Computed values

According to PBE, triclinic NaLiCu2O4 [No. 2] has a formation energy of -1.0 eV per atom.
At the PBE level, a sheet of MoS2 (+1% uniaxial strain along a shortest lattice vector, other dimensions held) shows an energy relative to the unstrained cell of 1.038 meV/atom and a uniaxial stress, positive in tension of 1.272 N/m.
At the HSE06@PBE level, ZnO [P63/mmc] shows a calculated band gap of 2.4 eV. When ZnO (hexagonal) is measured, the band gap is 3.2 eV (300 K, direct).
At the optB86b-vdW level, trigonal TiSnS4 [No. 164] (under biaxial strain of +2.4% in the (0001) plane) (remark: without LO-TO splitting) shows a highest zone-center phonon frequency of 349 cm⁻¹.